First-principles data

| compound | space group | theory | result |
|---|---|---|---|
| BaCrUO6 | C2 | DFT-HSE06 | magnitude of the largest Cr magnetic moment within atomic spheres 1.65 Bohr magnetons |
| AuCr<sub>3</sub>O<sub>8</sub> (gold chromium oxide) | C2/m | DFT-HSE06 | magnitude of the largest Cr magnetic moment within atomic spheres 2.36 Bohr magnetons |
| Ca<sub>2</sub>VO<sub>4</sub> (calcium vanadium oxide) | P2<sub>1</sub>/c | DFT-HSE06 | magnitude of the largest V magnetic moment within atomic spheres 0.69 Bohr magnetons |
| Rb<sub>2</sub>CrSnCl<sub>6</sub> (rubidium chromium tin chloride) | C2/m | DFT-HSE06 | magnitude of the largest Cr magnetic moment within atomic spheres 3.46 Bohr magnetons |